Calculated properties

PBEsol run on HfTiSi4 (Amm2), (010) surface, 7.2 Å film finished: mean distance to the nearest neighbour = 2.487 Å, distance between the film's outermost nuclei = 5.947 Å, shortest distance between two atoms = 2.376 Å
PBE run on CaBe2Ge2 (P4/nmm), (100) surface plane, t_film = 6.1 Å finished: mean distance to the nearest neighbour = 2.491 Å, distance between the film's outermost nuclei = 4.468 Å, shortest distance between two atoms = 2.319 Å
PBEsol run on silicon ditelluride (SiTe2) (I-42d), (110) surface plane, t_film = 11.1 Å finished: mean distance to the nearest neighbour = 2.463 Å, distance between the film's outermost nuclei = 10.11 Å, shortest distance between two atoms = 2.320 Å
PBE run on AuCuSn8 (C222), (100) surface plane, t_film = 10.0 Å finished: mean distance to the nearest neighbour = 2.736 Å, distance between the film's outermost nuclei = 8.944 Å, shortest distance between two atoms = 2.677 Å
PBEsol run on CoAg (P-6m2), (11-20) surface plane, t_film = 9.3 Å finished: mean distance to the nearest neighbour = 2.448 Å, distance between the film's outermost nuclei = 8.479 Å, shortest distance between two atoms = 2.214 Å
PBEsol run on ordered Ti0.5Zr0.5, (100)-cut slab, ~8 Å thick ({11-20} of the parent hexagonal lattice), outermost Ti replaced by V finished: mean distance to the nearest neighbour = 2.782 Å, height between the outermost atoms = 6.109 Å, distance from a replaced site to the nearest atom of the rest of the film = 2.536 Å
PBEsol run on half-Heusler YAuPb, (110) surface plane, t_film = 4.8 Å finished: mean distance to the nearest neighbour = 2.813 Å, distance between the film's outermost nuclei = 2.691 Å, shortest distance between two atoms = 2.733 Å
PBE run on hexagonal europium sesquioxide, (0001) surface plane, t_film = 11.9 Å finished: mean distance to the nearest neighbour = 2.344 Å, distance between the film's outermost nuclei = 10.15 Å, shortest distance between two atoms = 2.274 Å
PBEsol run on valentinite (diantimony trioxide), (001) surface plane, t_film = 10.8 Å finished: mean distance to the nearest neighbour = 2.014 Å, distance between the film's outermost nuclei = 10.29 Å, shortest distance between two atoms = 1.963 Å
PBEsol run on In2Ga2As3Sb (R3m), (11-20) surface plane, t_film = 4.2 Å finished: mean distance to the nearest neighbour = 2.505 Å, distance between the film's outermost nuclei = 2.886 Å, shortest distance between two atoms = 2.405 Å
r2SCAN run on MgCuAl2 (Cmcm), (001) surface, 14.1 Å film finished: mean distance to the nearest neighbour = 2.526 Å, distance between the film's outermost nuclei = 13.27 Å, shortest distance between two atoms = 2.467 Å
PBE run on molybdenum phosphide (MoP) (P-6m2), (11-20) surface plane, t_film = 9.7 Å finished: mean distance to the nearest neighbour = 2.428 Å, distance between the film's outermost nuclei = 8.403 Å, shortest distance between two atoms = 2.378 Å
PBE run on YSc2AlN4 (R3m), (11-20) surface plane, t_film = 4.8 Å finished: mean distance to the nearest neighbour = 2.008 Å, distance between the film's outermost nuclei = 4.078 Å, shortest distance between two atoms = 1.796 Å
PBEsol run on 2H-elemental silver, (0001) surface plane, t_film = 4.7 Å finished: mean distance to the nearest neighbour = 2.865 Å, distance between the film's outermost nuclei = 2.360 Å, shortest distance between two atoms = 2.865 Å
PBEsol run on LaNiBP (P4/nmm), (100) surface plane, t_film = 10.1 Å finished: mean distance to the nearest neighbour = 2.149 Å, distance between the film's outermost nuclei = 8.659 Å, shortest distance between two atoms = 1.878 Å
PBEsol run on CdZnS2, (11-20) film, about 8 Å thick (on the ordered crystal's own axes), with Se for the outermost S finished: mean distance to the nearest neighbour = 2.347 Å, height between the outermost atoms = 6.930 Å, distance from a replaced site to the nearest atom of the rest of the film = 2.370 Å
PBE run on iron (Fe), (001)-cut slab, about 10 Å thick, with ruthenium in place of the outermost iron finished: mean distance to the nearest neighbour = 2.475 Å, height between the outermost atoms = 8.749 Å, distance from a replaced site to the nearest atom of the rest of the film = 2.480 Å
PBEsol run on ordered Ga0.5Al0.5 (Cmmm), (100) surface plane, t_film = 18.2 Å finished: mean distance to the nearest neighbour = 2.850 Å, distance between the film's outermost nuclei = 16.30 Å, shortest distance between two atoms = 2.835 Å
PBE run on Ag2Cd (Immm), (010) surface plane, t_film = 8.3 Å finished: mean distance to the nearest neighbour = 2.938 Å, distance between the film's outermost nuclei = 6.317 Å, shortest distance between two atoms = 2.927 Å
PBE run on HfWN2 (P-6m2), (11-20) surface plane, t_film = 5.9 Å finished: mean distance to the nearest neighbour = 2.044 Å, distance between the film's outermost nuclei = 4.976 Å, shortest distance between two atoms = 2.009 Å
r2SCAN run on strontiofluorite (strontium fluoride), (111) surface plane, t_film = 13.2 Å finished: mean distance to the nearest neighbour = 2.497 Å, distance between the film's outermost nuclei = 11.67 Å, shortest distance between two atoms = 2.491 Å
r2SCAN run on BaMgC2O6 (R-3m), (11-20) surface, 10.1 Å film finished: mean distance to the nearest neighbour = 1.499 Å, distance between the film's outermost nuclei = 9.520 Å, shortest distance between two atoms = 1.257 Å
PBE run on ordered InP0.4As0.6 (R3m), (11-20) surface plane, t_film = 6.5 Å finished: mean distance to the nearest neighbour = 2.606 Å, distance between the film's outermost nuclei = 4.905 Å, shortest distance between two atoms = 2.543 Å
PBE run on WSiC2 (R3m), (11-20) surface, 9.3 Å film finished: mean distance to the nearest neighbour = 1.905 Å, distance between the film's outermost nuclei = 8.075 Å, shortest distance between two atoms = 1.807 Å
PBE run on dimolybdenum carbide (Mo2C) (P-3m1), (11-20) surface plane, t_film = 7.7 Å finished: mean distance to the nearest neighbour = 2.069 Å, distance between the film's outermost nuclei = 6.241 Å, shortest distance between two atoms = 2.030 Å
PBE run on RuNiAl2 (P4/mmm), (110) surface plane, t_film = 6.4 Å finished: mean distance to the nearest neighbour = 2.518 Å, distance between the film's outermost nuclei = 4.271 Å, shortest distance between two atoms = 2.446 Å
r2SCAN+rVV10 run on GeBi2Te4 (R-3m), sheet, 1 layer finished: mean distance to the nearest neighbour = 3.024 Å, height between the outermost atoms = 11.02 Å, lattice constant a = 4.321 Å
PBEsol run on InGaAlSb3 (Imm2), (100) surface plane, t_film = 6.6 Å finished: mean distance to the nearest neighbour = 2.696 Å, distance between the film's outermost nuclei = 5.113 Å, shortest distance between two atoms = 2.652 Å
PBE run on HfNbC2 (R-3m), (11-20) surface plane, t_film = 4.8 Å finished: mean distance to the nearest neighbour = 2.198 Å, distance between the film's outermost nuclei = 3.193 Å, shortest distance between two atoms = 2.164 Å
PBEsol run on dititanium carbide (Ti2C) (Fd-3m), (001) surface plane, t_film = 6.4 Å finished: mean distance to the nearest neighbour = 2.062 Å, distance between the film's outermost nuclei = 4.375 Å, shortest distance between two atoms = 2.042 Å
PBEsol run on NiWO4 (P2/c), (001) surface, 4.9 Å film finished: mean distance to the nearest neighbour = 1.804 Å, distance between the film's outermost nuclei = 4.308 Å, shortest distance between two atoms = 1.773 Å
PBEsol run on aluminum (Al), (001) surface plane, t_film = 10.0 Å finished: mean distance to the nearest neighbour = 2.832 Å, distance between the film's outermost nuclei = 8.071 Å, shortest distance between two atoms = 2.829 Å